1. zincblende boron phosphide, Sn atom occupying a P lattice site (Sn_P): HSE06 (remark: this charge state isn't settled) distance from the Sn atom to its nearest neighbour, B (charge +1) 2.12 Å, displacement of the Sn atom from the lattice site (charge +1) 0.06 Å
2. cubic boron arsenide, Sn atom occupying an As lattice site (Sn_As): DD-RSH-CAM (remark: this charge state isn't settled) distance from the Sn atom to its nearest neighbour, B (charge +1) 2.17 Å, displacement of the Sn atom from the lattice site (charge +1) 0.04 Å, distance from the Sn atom to its nearest neighbour, B (charge 0) 2.18 Å, displacement of the Sn atom from the lattice site (charge 0) 0.03 Å